crystal	system	method	bond distance of the new Si-C bond in the product state [angstrom]	d(Si-Si) of the new bond, product [angstrom]
otherwise H-passivated 4H-SiC(0001) surface with bilayer-high steps	reaction SiHCl(g) → SiHCl* (addition to dangling bonds; the Si atom bridges the two sites) at an atom of a step's edge and the lower terrace's nearest (bare C and bare Si), 2.62 nm² cell	r2SCAN+rVV10	1.93	2.53